At the HSE06 on r²SCAN geometries level, an In atom (neighbours O at 2.05, 2.07, 2.25, 2.41 and 2.53 Å; nearest metal In at 3.34 Å; 1.97 Å from the defect) at an O vacancy (charge +1; the missing O was bonded to 2 In and 1 Ga; nearest metals In at 1.9 Å, In at 2.0 Å, Ga at 2.6 Å, Ga at 2.7 Å and In at 3.5 Å) in amorphous form of InGaZnO₄ (remark: not checked against measurements; a learned potential made the glass; this method's Ga and In couplings were 30 to 70% too small in two measured radicals; the isotropic part lacks core polarization) shows an A_iso(¹¹⁵In) of 1698 MHz, a ¹¹⁵In hyperfine interaction along the principal axis of weakest coupling of 1638 MHz, a second-strongest principal hyperfine coupling to the indium-115 nucleus of 1641 MHz and a largest-magnitude eigenvalue of the In-115 hyperfine matrix of 1813 MHz.
At the PBEsol ΔSCF on r²SCAN+rVV10 geometries level, a C atom (bonded to H, C and S, and to Si of the surface; one of 2 alike) of intact adsorbed thiophene on clean (001)-oriented C54 TiSi₂ surface (θ = 0.64 nm⁻²) (remark: its lab check passed, but had no case like this; the thin slab distorts; the surface is metastable, as it has a lower form) shows a C 1s binding energy (referenced to the Fermi level, calibrated to one measured line) of 284.78 eV.
According to ωB97M-V/SMD//B3LYP-D4 with 12 explicit outer waters, aqueous [In(HO2)(OH)(H2O)4]⁺ (octahedral, singlet, ligand bound by 1 O, protonated at O; ligand, in any protonation state: peroxide) has a total outer-water charge (IAO) of 0.31 e.
According to r²SCAN on r²SCAN+rVV10 geometries, a surface Si atom (bonded to H and 3 Si; 1.5 Å below the adsorbate-free surface's top heavy atom) beside reacted SiHMe3 (split into C3H9FSi (with F from the slab, with no bond to the surface) and H (on Si)) on Si(100)-(2×1), with one F on each dimer atom (coverage 0.85 per nm²) (remark: other products may be lower) has a ground-state q_Bader(Si) of 0.74 e and a Q_Bader of Si (final state, incl. core-hole charge) of -0.68 e.
At the ωB97M-V//ωB97X-D3(BJ) level, gaseous WClBr2⁺ (cation of: dibromochlorotungsten) (remark: a ground state's spin is unsure) shows a lowest-energy spin multiplicity of 3.
At the transition-state theory on optB88-vdW//r²SCAN+rVV10 level, the reaction Ru(EtCp)(dmpd) → Ru(dmpd)* + EtCp* (Ru(EtCp)(dmpd) = (2,4-dimethylpentadienyl)(ethylcyclopentadienyl)ruthenium) at a full inhibitor layer of butylphosphonic acid (bound by BuPO3H2 → PC4H10O3* + ½ H2; 5.6 per nm²) on bare TiN(100) (1.78 nm² cell, gas at 10 Pa) (remark: not checked against measurements; a surface atom is drawn up, over an unknown barrier; from a constrained structure, not a true saddle; its electronic state is in doubt; the final products' energy is unknown; with estimated vibrations) shows a log10 of the net rate per site in s⁻¹ at 150 °C, ignoring competing reactions of -126.1, a log10 of the net rate per site in s⁻¹ at 250 °C, ignoring competing reactions of -102.3 and a log10 of the net rate per site in s⁻¹ at 350 °C, ignoring competing reactions of -86.0.
According to r²SCAN, an O atom (bonded to 1 In and 3 Zn; 3.98 Å from the defect) at an O vacancy holding one H (charge -1; as H on metal; the missing O was bonded to 1 In and 3 Ga; nearest metals Ga at 1.8 Å, Ga at 2.2 Å, In at 2.2 Å, Ga at 2.4 Å and Ga at 3.0 Å) in amorphous oxide with a metal composition of In:Ga:Zn = 1:3:2 (remark: such values missed their lab check; a learned potential made the glass; metals trap two of the electrons, and in HSE06 such forms are almost never as stable as charge +1; includes a lasting rearrangement of the glass) has an electric quadrupole coupling constant C_Q of the O-17 nucleus of 1.89 MHz and a η (EFG) of 0.43.
According to LAK, D1a Ni₄Mo (r2SCAN-optimized geometry) has a Sharvin conductance per unit area through the (001) plane of 0.780 ×10¹⁵ S/m², a Sharvin conductance per unit area through the (100) plane of 0.636 ×10¹⁵ S/m², a Sharvin conductance per unit area through the (110) plane of 0.637 ×10¹⁵ S/m², a Sharvin conductance per unit area through the (101) plane of 0.741 ×10¹⁵ S/m² and a Sharvin conductance per unit area through the (111) plane of 0.717 ×10¹⁵ S/m².